Calculated properties

1. Co3NiB2 (space group Fmm2), (110) surface, 3.6 Å film: GGA-PBE electron work function 4.55 eV
2. orthorhombic InSb(0 1 0) (space group Pmmn), 8.8 Å thick film: GGA-PBEsol electron work function 4.40 eV; vs experimental value: InSb (zinc blende, F-43m): work function 4.77 eV
3. Al<sub>3</sub>Cu<sub>2</sub>, film, in (010) orientation,, ~9 Å slab cut parallel to {331} of the cubic parent structure, with Sn occupying the outermost Al sites: r²SCAN electron work function 4.26 eV
4. CoNiB2 (space group Pmn21), (100) surface, 4.5 Å film: DFT-LDA electron work function 5.48 eV
5. Ti2O, (10-10) film, about 10 Å thick, with Ge for the outermost Ti: PW91 electron work function 4.45 eV
6. cubic CoMoTa<sub>2</sub>(1 1 0) (space group Fm-3m), 6.7 Å thick film: DFT-LDA electron work function 4.55 eV
7. SnPtS2Te2, sheet: DFT-LDA electron work function 4.70 eV
8. ordered Mg<sub>0.75</sub>Cd<sub>0.25</sub>, film, in (10-11) orientation,, thickness t ≈ 7 Å: GGA-PBEsol electron work function 3.79 eV
9. hexagonal FeSi(10-10) (space group P6<sub>3</sub>/mmc), 4.8 Å thick film: GGA-PBEsol electron work function 4.66 eV
10. tetragonal Al<sub>2</sub>Ti(0 0 1) (space group I4<sub>1</sub>/amd), 18.2 Å thick film: r2SCAN+rVV10 electron work function 4.39 eV
11. orthorhombic Sn<sub>2</sub>CuAu(0 0 1) (space group Pnnm), 4.4 Å thick film: GGA-PBE electron work function 4.30 eV
12. Pb2SnSe3 (space group Immm), (100) surface, 6.4 Å film: r2SCAN+rVV10 electron work function 4.34 eV
13. monoclinic AlBP<sub>2</sub>(1 0 0) (space group C2/m), 17.6 Å thick film: PBE+D3 electron work function 5.51 eV
14. Ni, film, in (110) orientation,, thickness ~9 Å, Pd replacing the outermost Ni atoms: GGA-PBE electron work function 4.76 eV
15. tetragonal TlCu<sub>2</sub>S<sub>2</sub>(1 0 1) (space group I4/mmm), 10.7 Å thick film: r²SCAN electron work function 5.44 eV
16. PtTe (space group R-3m), sheet, 1 layer: DFT-LDA electron work function 4.82 eV